Na3U4O12 [R-3] | hybrid DFT (HSE06) | theoretical band-gap energy 2.91 eV